First-principles data

1. AcMnNaO6W (space group Pc): r2SCAN E_form -2.66 eV atom⁻¹
2. antiperovskite CTi3Tl: r2SCAN E_form -0.53 eV atom⁻¹
3. hafnium zirconium nitride Hf5Zr4N10 (space group P63/mmc): r2SCAN E_form -1.79 eV atom⁻¹
4. thorium diarsenide (ThAs2) (space group P21/m): r2SCAN E_form -1.21 eV atom⁻¹
5. SSe7Ta4Te (space group P3m1): r2SCAN+D4 E_form -0.71 eV atom⁻¹
6. LiO32Sr15 (space group P1): r2SCAN0 E_form -1.97 eV atom⁻¹
7. barium protactinium oxide Ba2Pa2O7 (space group Fd-3m): r2SCAN E_form -3.65 eV atom⁻¹
8. copper beryllium phosphide CuBeP (space group P4/nmm): r2SCAN E_form -0.22 eV atom⁻¹